Calculated properties

* ZrNbC2 [R-3m]: LDA mean density of states in a window of roughly ±0.4 eV centred on EF 0.306 states/eV per atom
* scheelite-type bismuth arsenate(001) surface, 5.9 Å film: PBE IP 7.26 eV
* BiSbSe2Te, nanosheet: PBEsol electron affinity (EA) 4.90 eV
* PtPb4 [P4/nbm], (101) surface, 8.9 Å film: r2SCAN+SOC mean density of states in a window of roughly ±0.2 eV centred on EF 0.485 states/eV per atom
* RuO2 [P42/mnm], (100) surface, 6.7 Å film: MACE-MPA-0 (machine-learned potential) surface energy 1.33 J m⁻²
* Cd2MgS2Se [Cm, #8], V_Mg×, under -2.4% of biaxial strain in the (11-20) plane (on the ordered crystal's own axes), 24-atom cell: PBE+D3 (remark: doubtful: the moment doesn't fit the electron count, so bands are partly filled on this k-mesh) total magnetization of the cell 1.324 μB, maximum local spin moment 0.295 μB
* ordered PtSSe0.5Te0.5 [Pm, #6]: r2SCAN+D3(BJ)-ATM mean density of states in a window of roughly ±0.4 eV centred on EF 0.210 states/eV per atom
* NbPt2Si3 [Pmc21], Hf substituting for Nb, 1 in 4: PBEsol ΔE_sub 0.25 eV
* Fe6Mn(001) surface [C2/m, #12], 21.6 Å film: PBEsol (remark: doubtful) vacuum work function 4.58 eV
* β-gallium oxide(001) surface, 11.3 Å film: LDA (remark: doubtful: it includes the strain energy of another functional's geometry) surface energy 1.64 J m⁻²
* B19 PtTi(100) surface, 13.7 Å film: PBEsol mean density of states in a window of roughly ±0.2 eV centred on EF 0.978 states/eV per atom
* iron monoaluminide (FeAl), (110)-oriented film, about 8 Å thick, with Rh for the outermost Al: PBEsol average nearest-neighbor distance 2.517 angstrom, out-of-plane distance between the outermost atoms 7.080 angstrom, separation between a replacement atom and the closest atom in the rest of the thin film 2.531 angstrom